Simulation summary

## IrSF (No. 156)
r2SCAN and r2SCAN+rVV10 results
remark: signs depend on the cell's orientation
Pockels tensor component r33 (electronic part): 7.11 pm/V
Pockels tensor component r22 (electronic part): -1.63 pm/V
Pockels tensor component r51 (electronic part): -1.84 pm/V
Pockels tensor component r13 (electronic part): -0.70 pm/V

## Na3MoO3N (Pmn21)
r²SCAN results
remark: signs depend on the cell's orientation
Pockels tensor component r33 (electronic part): -2.40 pm/V
Pockels tensor component r23 (electronic part): -1.03 pm/V
Pockels tensor component r42 (electronic part): -0.90 pm/V
Pockels tensor component r13 (electronic part): -0.84 pm/V
Pockels tensor component r51 (electronic part): -0.75 pm/V

## Ca4HoO(BO3)3 (No. 8)
r²SCAN results
remark: signs depend on the cell's orientation
Pockels tensor component r62 (electronic part): -0.76 pm/V
Pockels tensor component r33 (electronic part): 0.28 pm/V
Pockels tensor component r21 (electronic part): -0.77 pm/V
Pockels tensor component r42 (electronic part): -0.49 pm/V
Pockels tensor component r31 (electronic part): 0.39 pm/V
Pockels tensor component r11 (electronic part): 0.28 pm/V

## Zn2(SeO4)(TeO3) (No. 4)
r²SCAN results
remark: signs depend on the cell's orientation
Pockels tensor component r32 (electronic part): 0.42 pm/V
Pockels tensor component r22 (electronic part): 0.28 pm/V
Pockels tensor component r43 (electronic part): 0.44 pm/V
Pockels tensor component r61 (electronic part): -0.09 pm/V
Pockels tensor component r41 (electronic part): 0.11 pm/V
Pockels tensor component r52 (electronic part): 0.09 pm/V

## CuInSiTe4 (No. 82)
r2SCAN and r2SCAN+rVV10 results
remark: signs depend on the cell's orientation
Pockels tensor component r41 (electronic part): -3.91 pm/V
Pockels tensor component r63 (electronic part): -3.92 pm/V
Pockels tensor component r51 (electronic part): -2.53 pm/V
Pockels tensor component r13 (electronic part): -2.53 pm/V

## Li3TaO4 (No. 31)
r²SCAN results
remark: signs depend on the cell's orientation
Pockels tensor component r33 (electronic part): -0.15 pm/V
Pockels tensor component r13 (electronic part): 0.39 pm/V
Pockels tensor component r51 (electronic part): 0.37 pm/V
Pockels tensor component r42 (electronic part): 0.37 pm/V
Pockels tensor component r23 (electronic part): 0.40 pm/V

## YSi3N5 (P212121)
r²SCAN results
remark: signs depend on the cell's orientation
Pockels tensor component r63 (electronic part): 0.20 pm/V
Pockels tensor component r52 (electronic part): 0.20 pm/V
Pockels tensor component r41 (electronic part): 0.20 pm/V

## aluminogermanate sodalite Na4Al3Ge3O12Br
r²SCAN results
remark: signs depend on the cell's orientation
Pockels tensor component r41 (electronic part): -0.50 pm/V